DFT results

We ran PBEsol ΔSCF on r2SCAN+rVV10 geometries on a surface Ga atom (bonded to 3 O, and to Cl of the adsorbate; 0.2 Å below the adsorbate-free surface's top heavy atom; one of 2 alike) beside reacted AlCl3 (split into AlCl2 (on Ga and O) and Cl (on Ga)) on adsorbate-free β-Ga2O3(010) (coverage 0.73 per nm²) (remark: its lab check passed, but had no case like this; the surface is metastable, as it has a lower form; other products may be lower) and found that its Ga 2p3/2 chemical shift referenced to the substrate's own Ga 2p3/2 line is 0.16 eV. When a surface Ga atom (bonded to 3 N, and to Co of the adsorbate; 0.1 Å above the adsorbate-free surface's top heavy atom) beside intact adsorbed CoCp(CO)2 on clean GaN(10-10) (coverage 1.01 per nm²) is calculated with PBEsol ΔSCF on r2SCAN+rVV10 geometries (remark: its lab check passed, but had no case like this), the Ga 2p3/2 chemical shift referenced to the substrate's own Ga 2p3/2 line is 0.45 eV.